Computed values

| formula | system | method | Seebeck coefficient at 600 K and a carrier concentration of 1e+18 cm⁻³ [μV/K] | Seebeck coefficient at 600 K and a carrier concentration of 1e+19 cm⁻³ [μV/K] | Seebeck coefficient at 600 K and a carrier concentration of 1e+20 cm⁻³ [μV/K] |
|---|---|---|---|---|---|
| hydrohalite (NaCl·2H2O) | n-type carriers | HSE06 + SOC | -488 | -292 | -120 |